* barium tin bromide BaSnBr$_{4}$ (P4/nmm): HSE06@PBE calculated smallest direct gap 3.619 eV
* manganese cobalt nickel phosphide Mn$_{2}$CoNiP$_{2}$ (Pmn2$_{1}$), biaxially strained by +3% in the (001) plane: MACE-MPA-0 (machine-learned potential) volume 12 Å³ per atom